PBE0 predicts that trigonal SnO2 [P3_121] ((10-10) biaxial strain, ε = +1%) (remark: doubtful: the k-points may have missed a band edge, or a crossing of bands) has a computed band gap of 4.2 eV. Experimentally, unstrained SnO2 (phase not stated) has a band gap of 3.6 eV (bulk, approximate).
HSE06@PBE gives hexagonal NaF [P6_3/mmc] a computed band gap of 7.8 eV. Experimentally, NaF (phase not stated) has a band gap of 11.5 eV (approximate, exciton absorption not clearly separated, optical absorption).
LDA predicts that trigonal V2ZrSSe5 [P3m1] has a computed band gap of 0.0 eV.
PBEsol gives a sheet of MoS2 a computed band gap of 1.8 eV.
PBE0 predicts that hexagonal InCaNH2 [P-6m2] has a computed band gap of 2.2 eV.
revPBE gives monoclinic Ti3GeO8 [P2] (at the lattice parameters of Sn3GeO8) a computed band gap of 1.9 eV.
PBE predicts that monoclinic ordered Sn0.125Ge0.125Si0.75 [Cm] ((010) biaxial strain, ε = +1.6%) has a computed band gap of 0.2 eV.
LDA gives monoclinic MnCdPI [Cm] a computed band gap of 0.0 eV.
HSE06@PBE gives a two-dimensional structure of SnS2 a computed band gap of 2.4 eV.
PBEsol+D3(BJ) predicts that Ga4P3N [Cm] has a computed band gap of 0.0 eV.
PBEsol gives Al3PAsBi [Imm2] a computed band gap of 0.6 eV.
HSE06@PBE gives GeSi3O8 [P2/m] (on the lattice of ZrSi3O8) a computed band gap of 4.3 eV.
GLLB-SC gives monoclinic PbAg2O2 [C2/c] a computed band gap of 2.9 eV.
HSEsol gives a two-dimensional structure of ordered MoS1.5Se0.5 a computed band gap of 2.1 eV.
PBEsol gives tetragonal FeNaKF4 [I4mm] (uniaxial [001] strain of -2%) a computed band gap of 0.4 eV.
PBEsol gives TiAl [P4/nmm] a computed band gap of 0.0 eV. Measurements on TiAl (phase not stated) find a band gap of 0 eV (metallic, no gap).